Calculated properties

r2SCAN ΔSCF on r2SCAN+rVV10 geometries run on pristine copper (111) substrate, surface Cu atom (bonded to 9 Cu, and to 2 C and Co of the adsorbate; 0.2 Å above the adsorbate-free surface's top heavy atom) beside intact adsorbed dicobalt hexacarbonyl tert-butylacetylene, coverage 0.67 per nm² (remark: its lab check passed, but had no case like this; partly dissociated, with a bond stretched by over 18%) finished: binding energy of the Cu 2p3/2 photoemission line (zero at the Fermi level, calibrated using one measured line) = 932.85 eV, Cu 2p3/2 BE shift from the substrate signal = 0.05 eV, Cu 2p3/2 initial-state shift vs. the substrate line = 0.22 eV, relaxation contribution to the Cu 2p3/2 chemical shift with respect to the substrate peak = -0.17 eV